[ωB97M-V//PBE0-D3(BJ)] gas-phase reaction ZrCp(NMe2)3 + H2O → ZrCp(NMe2)2(OH) + HNMe2 (remark: not checked against measurements): enthalpy change of the reaction at 298 K = -62.4 kJ/mol, reaction Gibbs energy, ΔrG, at T = 298 K and p = 1 bar = -71 kJ/mol, reaction Gibbs energy, ΔrG, at T = 500 K and p = 1 bar = -78 kJ/mol, reaction Gibbs energy, ΔrG, at T = 700 K and p = 1 bar = -86 kJ/mol
[PW6B95-D3(BJ)//ωB97X-D3(BJ)] gas-phase reaction MoCl5 + N2H4 → Mo(NH2NH)Cl4 + HCl (remark: the same calculation in ωB97M-V missed its lab check on transition metals' reaction enthalpies): ΔH of reaction at 298 K = -54.8 kJ/mol
[optB88-vdW//PBE0-D3(BJ)] gas-phase reaction Si2H6 → SiH3SiH2 + H (remark: not checked against measurements): molar reaction enthalpy at 298 K = 364.7 kJ/mol
[PBE0-D3(BJ)//ωB97X-D3(BJ)] gas-phase oxidative addition of H2O to Rh(CH2CHCH2)(CO)2 to form RhH(CH2CHCH2)(OH)(CO)2 (remark: the same calculation in ωB97M-V missed its lab check on transition metals' reaction enthalpies; a species has a lower, rearranged form): ΔH of reaction at 298 K = 107.4 kJ/mol
[ωB97M-V//PBE0-D3(BJ)] the gas-phase reaction AlEt3 + NH3 → AlEt2(NH2) + C2H6 (remark: not checked against measurements): enthalpy change of the reaction at 298 K = -109.5 kJ/mol, reaction Gibbs energy, ΔrG, at T = 298 K and p = 1 bar = -108 kJ/mol, reaction Gibbs energy, ΔrG, at T = 500 K and p = 1 bar = -109 kJ/mol, reaction Gibbs energy, ΔrG, at T = 700 K and p = 1 bar = -110 kJ/mol
[ωB97M-V//PBE0-D3(BJ)] gas-phase reaction Al(CH2CHCH2)(N(CH3)2)2 → AlH(CH2CHCH2)(N(CH3)2) + CH3NCH2 (remark: not checked against measurements): molar reaction enthalpy at 298 K = 166.6 kJ/mol
[CCSD(T)//ωB97X-D3(BJ)] gas-phase oxidative addition of H2 to IrCl(CO)2 to form IrH2Cl(CO)2 (remark: the same calculation in ωB97M-V missed its lab check on transition metals' reaction enthalpies): ΔH of reaction at 298 K = -70.0 kJ/mol
[optB88-vdW//PBE0-D3(BJ)] gas-phase reaction Zr(CH3O)(MeCp)2(CH3) → Zr(HCHO)(MeCp)2 + CH4 (remark: not checked against measurements): molar reaction enthalpy at 298 K = 80.2 kJ/mol
[PW6B95-D3(BJ)//ωB97X-D3(BJ)] gas-phase protolysis Ru(CH3)Cp(CO)2 + HI → RuCpI(CO)2 + CH4 (remark: the same calculation in ωB97M-V missed its lab check on transition metals' reaction enthalpies): ΔH of reaction at 298 K = -154.8 kJ/mol
[r²SCAN-D4//PBE0-D3(BJ)] gas-phase reaction Cu(hfac)2 + H2O → Cu(OH)(hfac) + Hhfac, hfac: hexafluoroacetylacetonato (remark: not checked against measurements): enthalpy change of the reaction at 298 K = 119.1 kJ/mol
[ωB97M(2)//PBE0-D3(BJ)] the gas-phase reaction MoEt6 + H2O → MoEt5(OH) + C2H6 (remark: not checked against measurements): enthalpy change of the reaction at 298 K = -138.0 kJ/mol
[ωB97M(2)//PBE0-D3(BJ)] the gas-phase reaction HfBr4 + HF → HfFBr3 + HBr: enthalpy change of the reaction at 298 K = -17.4 kJ/mol
[ωB97M-V//PBE0-D3(BJ)] gas-phase reaction TaCl4(OEt) → TaCl4(OH) + C2H4 (remark: not checked against measurements): enthalpy change of the reaction at 298 K = 82.3 kJ/mol, reaction Gibbs energy, ΔrG, at T = 298 K and p = 1 bar = 36 kJ/mol, reaction Gibbs energy, ΔrG, at T = 500 K and p = 1 bar = 3 kJ/mol, reaction Gibbs energy, ΔrG, at T = 700 K and p = 1 bar = -32 kJ/mol
[ωB97M-V//ωB97X-D3(BJ)] gas-phase silylation Rh(C2H4)2(acac) + SiH4 → Rh(C2H4)2(SiH3) + Hacac, Hacac: acetylacetone (enol), acac: acetylacetonate (remark: not checked against measurements): ΔH of reaction at 298 K = 73.2 kJ/mol, ΔGr at 1 bar and 100 °C = 50.6 kJ/mol, ΔGr at 1 bar and 200 °C = 44.0 kJ/mol, ΔGr at 1 bar and 300 °C = 37.4 kJ/mol, ΔGr at 1 bar and 400 °C = 30.7 kJ/mol
[ωB97M-V//PBE0-D3(BJ)] gas-phase reaction Mo(OtBu)5 → Mo(OH)(OtBu)4 + Me2C=CH2 (remark: not checked against measurements): enthalpy change of the reaction at 298 K = 55.5 kJ/mol, reaction Gibbs energy, ΔrG, at T = 298 K and p = 1 bar = -4 kJ/mol, reaction Gibbs energy, ΔrG, at T = 500 K and p = 1 bar = -45 kJ/mol, reaction Gibbs energy, ΔrG, at T = 700 K and p = 1 bar = -86 kJ/mol
[r²SCAN+rVV10//PBE0-D3(BJ)] gas-phase reaction Al(N(CH3)2)2(dmap) → Al(CH3N(CH3)CH2CH(CH2)O)(N(CH3)2) + HN(CH3)2, dmap: 1-dimethylamino-2-propoxide (remark: not checked against measurements): molar reaction enthalpy at 298 K = 208.5 kJ/mol